## a single Mg adatom on monolayer WSe2
r2SCAN+rVV10 results
nearest-neighbor Se distance at the saddle point of the minimum-barrier hop: 3.28 Å
height h at the TS of the most favorable hop, above the top atom of the clean surface: 2.81 Å
Bader charge at the transition state of the lowest-barrier hop: 0.29 e
unsigned Hirshfeld spin moment of the adatom in the transition state for the easiest hop: 0.00 Bohr magnetons